First-principles data

## surface reaction SiH$_4$* → SiH$_3$* + H* over PtSi(011), Si-terminated, axes b < a < c, with a preadsorbed Si density of 15.8 per nm², 1.58 nm² surface supercell
rev-vdW-DF2 results
remark: not checked against measurements; the surface itself rearranges; the layer rearranges into a lower form than its reference; an adsorbed state may be short-lived; the search may have missed a lower arrangement of the layer
reaction energy for separately adsorbed reactants and products: -1.25 eV

## HCOOH* → COOH* + H* on Rh(211) precovered with 1.7 hfac nm⁻², 1.78 nm² cell, hfac: hexafluoroacetylacetonate
optB88-vdW//rev-vdW-DF2 results
remark: not checked against measurements; the layer has a lower arrangement that the search missed; the search may have missed a lower arrangement of the layer
reaction energy for separately adsorbed reactants and products: -0.56 eV

## amorphous HfSiO$_4$ network, reaction Hf-O + CH3OH → Hf-OCH3 + H-O of one molecule with one Hf-O bond, r(Hf–O) = 1.98 Å, θ(Hf–O–Si) = 142°, one bond selected for low E$_{TS}$, attacked Hf CN = 6 (O), leaving O CN = 1 (Si) + 1 (Hf)
PBE0-D3(BJ) on r2SCAN+rVV10 geometries results
remark: the same calculation in r2SCAN+rVV10 missed its lab check on reaction energies; a learned potential made the glass; other bonds change too; the search is unsure in glasses with a metal; the attacked bond doesn't fully break
energy of the product minus that of the free molecule plus the empty glass: -1.07 eV

## elementary step Al(CH$_3$)$_2$* → Al(CH$_3$)* + CH$_3$* over the Al/Co termination of CoAl(110) after deposition of 14.3 Al atoms per nm², 0.91 nm² surface supercell
optB88-vdW//rev-vdW-DF2 results
remark: this method puts whole depositions too far uphill; an adsorbed state may be short-lived
reaction energy for separately adsorbed reactants and products: -0.90 eV

## the reaction Cu(cyclo[CH2CH2CHCHCH2CHCHCH])(hfac)* → Cu(hfac)* + cyclo[CH2CH2CHCHCH2CHCHCH]* on Al/Cu-terminated η2-CuAl(001) (axes b < c < a), hfac: hexafluoroacetylacetonate
RPBE//rev-vdW-DF2 results
remark: this method puts whole depositions too far uphill; close to its periodic image, so may depend on the cell's size
reaction energy for separately adsorbed reactants and products: -0.18 eV

## surface reaction Al(CH$_3$CH(CH$_2$)CH$_3$)(C5H5)(ad) → Al(C5H5)(ad) + CH$_3$CH(CH$_2$)CH$_3$(ad) on Al-terminated Ni$_2$Al$_3$ (10$\bar{1}$1)
RPBE//rev-vdW-DF2 results
remark: this method puts whole depositions too far uphill
reaction energy for separately adsorbed reactants and products: -1.03 eV

## the reaction SiClI* → SiCl* + I* on Si/Ti-terminated C54-TiSi2(131) (axes a < b < c)
r2SCAN+rVV10//rev-vdW-DF2 results
remark: not checked against measurements
reaction energy for separately adsorbed reactants and products: -0.05 eV

## decomposition of adsorbed Hf(NH$_2$)Br$_3$ to adsorbed HfBr$_3$ and adsorbed NH$_2$ on Hf/N-terminated HfN(100)
optB88-vdW//rev-vdW-DF2 results
remark: this method puts whole depositions too far uphill
reaction energy for separately adsorbed reactants and products: 1.34 eV

## elementary step *SiF$_2$I$_2$ → *SiF$_2$I + *I on the Ni/Si-terminated (010) facet of NiSi in the cell setting with b < a < c
optB88-vdW//rev-vdW-DF2 results
remark: not checked against measurements
reaction energy for separately adsorbed reactants and products: -1.43 eV

## amorphous WO$_3$ network, reaction W-O + H2S → W-SH + H-O of one molecule with one W-O bond, on average for 3 bonds taken as representative
PBE0-D3(BJ) on r2SCAN+rVV10 geometries results
remark: the same calculation in r2SCAN+rVV10 missed its lab check on reaction energies; a learned potential made the glass; its cells are open ones, with large voids; the search is unsure in glasses with a metal; at some sites the attacked bond doesn't fully break
energy of the product minus that of the free molecule plus the empty glass: -0.02 eV

## decomposition of surface-bound CH$_3$OH to surface-bound CH$_3$O and H on Ir(111) with 9.7 coadsorbed O atoms per nm², 1.03 nm² surface supercell
optB88-vdW//rev-vdW-DF2 results
remark: not checked against measurements; the layer rearranges into a higher form than its reference, and a lower one may exist; the search may have missed a lower arrangement of the layer
reaction energy for separately adsorbed reactants and products: 1.06 eV

## BH(a) → B(a) + H(a) dissociation step on the Pt(111) facet
rev-vdW-DF2 results
remark: not checked against measurements
reaction energy for separately adsorbed reactants and products: 0.28 eV

## otherwise clean Si(001)-(2×1) surface, reaction SiH2Cl* → SiHCl* + H* (decomposition of an adsorbed fragment; the group's H moves to a surface Si atom that is three or more bonds from its site, and its Si atom bonds to a surface Si atom that is two bonds from its site) at the two atoms of one dimer (Si-SiH2Cl and Si-Cl), surface cell area 2.36 nm²
RPBE//r2SCAN+rVV10 results
remark: not checked against measurements; a bare dimer is flat rather than buckled in some state; the reference surface relaxed to a lower form
ΔE$_r$ to the product at the lowest-energy site found: -0.81 eV

## the reaction CHCHNH* → CHCHN* + H* on Co/Si-terminated CoSi2(110)
optB88-vdW//rev-vdW-DF2 results
remark: not checked against measurements
reaction energy for separately adsorbed reactants and products: 0.24 eV

## otherwise clean AlSb(110), reaction C2H5* + H* → C2H6(g) (recombinative desorption) at two top atoms that face each other across a trough (Al-C2H5 and Sb-H), 1.61 nm² cell
rev-vdW-DF2//r2SCAN+rVV10 results
remark: not checked against measurements
energy of reaction to the separated products: -0.56 eV
reaction energy to the adsorbed products, before desorption: -0.79 eV
E$_{des}$ (product): 0.22 eV

## amorphous SiO$_2$ with 4.1 OH/nm², reaction O-H* + O-Co(iPr-amd)* → (O)2Co* + HiPr-amd (later ligand exchange; following O-H* + Co(iPr-amd)2 → O-Co(iPr-amd)* + HiPr-amd; the grafted Co is bonded to one O of the surface; iPr-amd = N,N'-diisopropylacetamidinato), surface cell area 1.45 nm²
rev-vdW-DF2//r2SCAN+rVV10 results
remark: not checked against measurements; its electronic state is in doubt; may be largely strain; one patch of a glass that a learned potential made; the initial surface has a lower form; the reference surface isn't in its lowest form
energy of reaction to the separated products: 1.41 eV
reaction energy to the adsorbed products, before desorption: -0.66 eV

## amorphous organosilicate dielectric (SiCOH) averaging 0.33 methyl groups per silicon atom (simulated as Si$_{30}$C$_{10}$O$_{55}$H$_{30}$), reaction Si-CH3 + HBr → Si-Br + CH4 of one molecule with one Si-CH3 bond, scission of a representative 1.83 Å bond, with 3 O and 1 C around the attacked silicon and 3 H and 1 Si around the leaving carbon, whose other bonds lie 109°, 111° and 112° from it
r2SCAN on r2SCAN+rVV10 geometries results
remark: the same calculation in r2SCAN+rVV10 missed its lab check on reaction energies; the glass is a bond-switching model
ΔE$_{rxn}$ (vs. free molecule + empty glass, by-product removed to the gas phase, negative = favourable): -0.88 eV

## CHNH$_2$* → CNH$_2$* + H* on the Al-terminated NiAl(100) surface
optB88-vdW//rev-vdW-DF2 results
remark: not checked against measurements
reaction energy for separately adsorbed reactants and products: 0.59 eV

## reaction Al(MeCp)I2* → Al(MeCp)I* + I* on Al-terminated D023-ZrAl3(110)
rev-vdW-DF2 results
remark: this method puts whole depositions too far uphill
reaction energy for separately adsorbed reactants and products: -0.31 eV